NiAg2 in P-3m1, #164 was studied in DFT (r2SCAN) (remark: doubtful: two programs disagree under PBEsol), where its reflectance at 589 nm equals 61.62 % and its extinction coefficient at 589 nm equals 3.698. Within HSE06+BSE, MnSe (manganese(II) selenide) in P-3m1, #164 is found to have a reflectance at 589 nm of 20.31 % and a refractive index at 589 nm of 2.641. Measurements on MnSe (Fm-3m) find a refractive index of 3.12 (at 589 nm). Within N12, AgZrGe in P4/nmm, #129 is found to have a reflectance at 589 nm of 47.24 %, a refractive index at 589 nm of 3.533, an extinction coefficient at 589 nm of 2.497, a refractive index at 193 nm of 1.537 and an extinction coefficient at 193 nm of 2.389. CuPt5 in Amm2, #38 was studied in DFT (PBEsol), where its reflectance at 589 nm equals 69.43 %, its refractive index at 589 nm equals 2.214, its extinction coefficient at 589 nm equals 4.318, its refractive index at 193 nm equals 1.544 and its extinction coefficient at 193 nm equals 1.335. V2WAl in P42/mmc was studied in DFT (PBEsol), where its reflectance at 589 nm equals 54.60 %, its refractive index at 589 nm equals 3.648, its extinction coefficient at 589 nm equals 3.246, its refractive index at 193 nm equals 1.214 and its extinction coefficient at 193 nm equals 2.018. Within HSE06+BSE, orthorhombic barium metasilicate (+2.4% biaxial strain parallel to (001), zero out-of-plane strain) is found to have a reflectance at 589 nm of 7.576 % and a refractive index at 589 nm of 1.760. In the lab, unstrained BaSiO3 (P212121) shows a refractive index of 1.67. VGaO3 in P63/mmc was studied in DFT (r2SCAN) (remark: doubtful: the run may have ended in a false, metastable or unconverged electronic or spin state), where its reflectance at 589 nm equals 12.91 %, its refractive index at 589 nm equals 2.119, its extinction coefficient at 589 nm equals 0.065, its refractive index at 193 nm equals 2.265 and its extinction coefficient at 193 nm equals 1.087. ordered Au2Zn0.5Cd0.5O4 in F-43m, #216 was studied in DFT (r2SCAN) (remark: doubtful: the cells may be in different spin or electronic states, so their differences needn't come from the stated change), where its reflectance at 589 nm equals 23.80 %, its refractive index at 589 nm equals 2.717, its extinction coefficient at 589 nm equals 0.667, its refractive index at 193 nm equals 1.263 and its extinction coefficient at 193 nm equals 0.767. Within DFT (r2SCAN), In5BAs6 in Pm, #6 (-1% isotropic strain within the (001) plane) is found to have a reflectance at 589 nm of 37.20 %, a refractive index at 589 nm of 3.820, an extinction coefficient at 589 nm of 1.048, a refractive index at 193 nm of 1.285 and an extinction coefficient at 193 nm of 2.505. Within DFT (PBEsol), high-pressure clinoenstatite (magnesium metasilicate) in C2/c, #15 (+2% isotropic strain within the (100) plane) is found to have a reflectance at 589 nm of 7.394 %, a refractive index at 589 nm of 1.747, an extinction coefficient at 589 nm of 0.000, a refractive index at 193 nm of 2.020 and an extinction coefficient at 193 nm of 0.169. In experiments on unstrained MgSiO3 (enstatite), the refractive index is 1.66 (at 589 nm, single listed value). cubic SnCo2Nb was studied in DFT (r2SCAN), where its reflectance at 589 nm equals 57.73 %, its refractive index at 589 nm equals 6.169, its refractive index at 193 nm equals 1.921 and its extinction coefficient at 193 nm equals 2.281. LaYO3 (lanthanum yttrium oxide) in Pm-3m, #221 was studied in mBJ, where its reflectance at 589 nm equals 21.70 %, its refractive index at 589 nm equals 2.714, its extinction coefficient at 589 nm equals 0.267, its refractive index at 193 nm equals 1.662 and its extinction coefficient at 193 nm equals 1.317. ordered In0.6Al0.4As in R3m, #160 (using the In3Al2Sb5 cell parameters) was studied in DFT (PBEsol), where its reflectance at 589 nm equals 41.23 %, its refractive index at 589 nm equals 3.289, its extinction coefficient at 589 nm equals 1.997, its refractive index at 193 nm equals 0.826 and its extinction coefficient at 193 nm equals 1.978. Within DFT (PBEsol), Zr3InN in Pm-3m is found to have a reflectance at 589 nm of 51.35 %, a refractive index at 589 nm of 4.866, an extinction coefficient at 589 nm of 2.365, a refractive index at 193 nm of 1.778 and an extinction coefficient at 193 nm of 2.280. Within DFT (PBEsol), TaNi6Cd in P4/mmm (-3% biaxial strain in the (001) plane, other dimensions held) is found to have a reflectance at 589 nm of 66.37 %, a refractive index at 589 nm of 2.704, an extinction coefficient at 589 nm of 4.294, a refractive index at 193 nm of 1.237 and an extinction coefficient at 193 nm of 2.102. Sn5AuCo4 in P4/mmm, #123 was studied in DFT (PBEsol), where its reflectance at 589 nm equals 55.30 % and its refractive index at 193 nm equals 1.138. Within DFT (PBEsol), CuNi4La2Si3 in P-4m2, #115 (-1% isotropic strain within the (110) plane) is found to have a reflectance at 589 nm of 53.39 %, a refractive index at 589 nm of 2.516, an extinction coefficient at 589 nm of 3.038, a refractive index at 193 nm of 1.633 and an extinction coefficient at 193 nm of 1.877. Within DFT (PBEsol), CuV2Si2 in P4/mbm is found to have a reflectance at 589 nm of 49.48 %, a refractive index at 589 nm of 2.951, a refractive index at 193 nm of 2.524 and an extinction coefficient at 193 nm of 2.554. PbPd5As in P4/mmm, #123 (-1.6% isotropic strain within the (001) plane) was studied in DFT (PBEsol), where its reflectance at 589 nm equals 64.06 %, its refractive index at 589 nm equals 2.968, its extinction coefficient at 589 nm equals 4.158, its refractive index at 193 nm equals 1.529 and its extinction coefficient at 193 nm equals 1.767. WTa3CN2 in Imm2, #44 was studied in DFT (r2SCAN), where its reflectance at 589 nm equals 55.94 %, its refractive index at 589 nm equals 3.909 and its refractive index at 193 nm equals 2.107. Within DFT (PBEsol), CoLaC2 in P4/nmm, #129 is found to have a reflectance at 589 nm of 55.02 %, a refractive index at 589 nm of 2.635, an extinction coefficient at 589 nm of 3.196, a refractive index at 193 nm of 2.167 and an extinction coefficient at 193 nm of 1.530. SmIr3B in Pm-3m was studied in DFT (r2SCAN), where its reflectance at 589 nm equals 48.59 %, its refractive index at 589 nm equals 3.675, its extinction coefficient at 589 nm equals 2.595, its refractive index at 193 nm equals 1.832 and its extinction coefficient at 193 nm equals 2.422. Within DFT (PBEsol), YMg3Te4 in Cmmm, #65 (+3% isotropic strain within the (001) plane) is found to have a reflectance at 589 nm of 27.07 %, a refractive index at 589 nm of 3.145, an extinction coefficient at 589 nm of 0.263, a refractive index at 193 nm of 1.182 and an extinction coefficient at 193 nm of 2.139. Cu3Au in Pmm2, #25 was studied in OFR2, where its reflectance at 589 nm equals 68.34 %, its refractive index at 589 nm equals 1.642, its extinction coefficient at 589 nm equals 3.711, its refractive index at 193 nm equals 1.233 and its extinction coefficient at 193 nm equals 1.422. Zr5TaSi4 in P4/m was studied in SCAN, where its reflectance at 589 nm equals 49.60 %, its refractive index at 589 nm equals 3.271, its extinction coefficient at 589 nm equals 2.779, its refractive index at 193 nm equals 2.156 and its extinction coefficient at 193 nm equals 2.441. Ti3Ta2ZrGe2Si in Amm2, #38 was studied in optB86b-vdW, where its reflectance at 589 nm equals 58.85 %, its refractive index at 589 nm equals 2.753, its extinction coefficient at 589 nm equals 3.561, its refractive index at 193 nm equals 2.023 and its extinction coefficient at 193 nm equals 2.333. Within v2-sregTM, InNiZr4 in P4/mcc, #124 (6 GPa) is found to have a reflectance at 589 nm of 55.55 %, an extinction coefficient at 589 nm of 3.209, a refractive index at 193 nm of 1.594 and an extinction coefficient at 193 nm of 2.056. Within LAK, Hf5Si3 in P63/mcm, #193 is found to have a reflectance at 589 nm of 51.78 %, a refractive index at 589 nm of 3.589, an extinction coefficient at 589 nm of 2.952, a refractive index at 193 nm of 2.139 and an extinction coefficient at 193 nm of 2.108. Within DFT (r2SCAN), ordered Nb2W2.5Mo0.5 in P4/mmm, #123 is found to have a reflectance at 589 nm of 56.53 %, a refractive index at 193 nm of 1.055 and an extinction coefficient at 193 nm of 3.346. Within DFT (PBEsol), Al2B5N4As3 in Imm2, #44 is found to have a reflectance at 589 nm of 35.34 %, a refractive index at 589 nm of 2.300, an extinction coefficient at 589 nm of 1.827, a refractive index at 193 nm of 2.025 and an extinction coefficient at 193 nm of 1.835. Within DFT (PBEsol), CuPd2Pt3 in P-3m1, #164 (3 GPa) is found to have a reflectance at 589 nm of 73.47 %, a refractive index at 589 nm of 1.950, an extinction coefficient at 589 nm of 4.550, a refractive index at 193 nm of 1.346 and an extinction coefficient at 193 nm of 1.445. Within DFT (PBEsol), CoLiN in Pmn21, #31 (+4.5% isotropic strain within the (010) plane) is found to have a reflectance at 589 nm of 59.44 %, a refractive index at 589 nm of 2.845, an extinction coefficient at 589 nm of 3.643, a refractive index at 193 nm of 1.404 and an extinction coefficient at 193 nm of 1.643.